Computed values

compound	symmetry	system	functional	remark	density of states N(E) averaged over approximately E$_F$ ± 0.2 eV [states/eV per atom]
SnAuSb	No. 198	(001) surface, t$_{film}$ = 6.6 Å	DFT-PBEsol	doubtful: the cells may differ in a second way, such as a distortion that only some of them made, so their differences needn't come from the stated change	0.294